Computed values

We ran HSE on an O vacancy with added N near the interface of monoclinic HfO2(001) on amorphous SiO2 (1.5 Å into the monoclinic HfO2 from interface 1) (remark: one site in one model; a metastable level; includes a wider rearrangement of the stack; this method missed its lab check) and found that its Et − EV (+5/+4, m-HfO2) is 0.81 eV, its Et − EV (+2/+1, m-HfO2) is 2.39 eV and its Et − EV (+1/0, m-HfO2) is 1.68 eV.